We ran r²SCAN+U+rVV10 on CaVSi2O6 (No. 15) (remark: without scattering by spins) and found that its lattice thermal conductivity along a at 300 K by the Boltzmann equation in r2SCAN+U is 8.08 W/(m K), its lattice thermal conductivity along b at 300 K by the Boltzmann equation in r2SCAN+U is 6.96 W/(m K), its lattice thermal conductivity along c at 300 K by the Boltzmann equation in r2SCAN+U is 11.47 W/(m K), its mean lattice thermal conductivity with one isotope of each element at 300 K by the Boltzmann equation in r2SCAN+U is 8.93 W/(m K) and its lattice thermal conductivity in its best direction at 300 K by the Boltzmann equation in r2SCAN+U is 11.61 W/(m K).
When wolframite-type MnMoO4 is calculated with r²SCAN+U (remark: without scattering by spins), the lattice thermal conductivity along a at 300 K by the Boltzmann equation in r2SCAN+U is 4.50 W/(m K), the lattice thermal conductivity along b at 300 K by the Boltzmann equation in r2SCAN+U is 2.72 W/(m K), the lattice thermal conductivity along c at 300 K by the Boltzmann equation in r2SCAN+U is 7.06 W/(m K), the lattice thermal conductivity in its best direction at 300 K by the Boltzmann equation in r2SCAN+U is 7.13 W/(m K) and the mean lattice thermal conductivity with one isotope of each element at 300 K by the Boltzmann equation in r2SCAN+U is 4.80 W/(m K).